Computed values

C4 Ge1 Si3 (P3m1) (on the lattice of PbSi3C4) was studied in PBEsol+SOC, where its calculated band gap equals 1.8 eV.